DFT results

HSE run on Ag₂AuSn₂ [P3m1, #156], at p = 3 GPa finished: volume = 21.4 Å³ per atom
GGA-PBEsol run on lithium zinc phosphate (LiZnPO₄) [I-4, #82] finished: conduction-band effective mass = 0.53 m₀